DFT results

cesium hexafluorogermanate (111) [Fm-3m] deposited on erbium oxyselenide (0001) [P-3m1] / r2SCAN+rVV10 / work of separation W_sep 0.303 J/m2 / shortest distance across the interface 2.82 angstrom / dipole-induced potential shift at the interface -1.08 eV
magnesium oxide (100) [Fm-3m] deposited on scandium nitride (100) [Fm-3m] / r2SCAN+rVV10 / work of separation W_sep 0.523 J/m2 / shortest distance across the interface 2.45 angstrom / dipole-induced potential shift at the interface -0.359 eV
lutetium oxide (100) [Ia-3] deposited on platinum(II) sulfide (101) [P42/mmc] / r2SCAN+rVV10 / work of separation W_sep 1.26 J/m2 / shortest distance across the interface 1.97 angstrom / dipole-induced potential shift at the interface -0.319 eV
ThNi2(0001) [P6/mmm] deposited on ZrRu(111) [Pm-3m] / r2SCAN+rVV10 / work of separation W_sep 4.16 J/m2 / shortest distance across the interface 2.43 angstrom / contact potential difference V_CPD 0.680 eV
YCu5(10-10) [P6/mmm] deposited on AlGaN2(010) [Pmc21] [wurtzite (10-10)] / r2SCAN+rVV10 (remark: this method failed a lab check: work of separation) / work of separation W_sep 2.53 J/m2
tantalum diboride (0001) [P6/mmm] deposited on indium fluoride (0001) [R-3c] / r2SCAN+rVV10 (remark: this method failed a lab check: work of separation) / work of separation W_sep 2.20 J/m2
scandium arsenide (100) [Fm-3m] deposited on tungsten trioxide (001) [P4/nmm] / r2SCAN+rVV10 (remark: this method failed a lab check: work of separation) / work of separation W_sep 0.940 J/m2
barium telluride (100) [Fm-3m] deposited on RbDyO2(0001) [R-3m] / r2SCAN+rVV10 / work of separation W_sep 0.157 J/m2 / shortest distance across the interface 3.80 angstrom / dipole-induced potential shift at the interface 0.987 eV
aluminum antimonide (111)B [F-43m] deposited on SrCaSi(100) [Pnma], coincidence cell 2 / r2SCAN+rVV10 / work of separation W_sep 1.42 J/m2 / shortest distance across the interface 2.34 angstrom / dipole-induced potential shift at the interface 2.01 eV
lanthanum yttrium oxide (100) [Pnma] deposited on KDyS2(10-14) [R-3m] / r2SCAN+rVV10 / work of separation W_sep 0.987 J/m2 / shortest distance across the interface 2.15 angstrom / dipole-induced potential shift at the interface -0.202 eV
magnesium selenide (100) [Fm-3m] deposited on AlGaAs2(100) [P-4m2] [zincblende (110)] / r2SCAN+rVV10 / work of separation W_sep 0.728 J/m2 / shortest distance across the interface 2.60 angstrom / dipole-induced potential shift at the interface -1.51 eV
copper indium diselenide (110) [I-42d] deposited on zinc selenide (110) [F-43m] / r2SCAN+rVV10 / work of separation W_sep 1.06 J/m2 / shortest distance across the interface 2.38 angstrom / dipole-induced potential shift at the interface 0.0345 eV
antimony(0001) [R-3m] deposited on zinc sulfide (111)B [F-43m], coincidence cell 3 / r2SCAN+rVV10 (remark: this method failed a lab check: work of separation) / work of separation W_sep 0.522 J/m2
Fm-3m MgO(100) on P3121 BaZnO2(01-12) / r2SCAN+rVV10 / work of separation W_sep 0.835 J/m2 / shortest distance across the interface 2.00 angstrom / dipole-induced potential shift at the interface -0.0244 eV
Fm-3m TiN(100) on Fm-3m NaH(100) / r2SCAN+rVV10 (remark: this method failed a lab check: work of separation) / work of separation W_sep 0.467 J/m2
Fm-3m Pt(111) on P63/mmc Er(0001) / r2SCAN+rVV10 / work of separation W_sep 5.48 J/m2 / shortest distance across the interface 2.62 angstrom / contact potential difference V_CPD 2.35 eV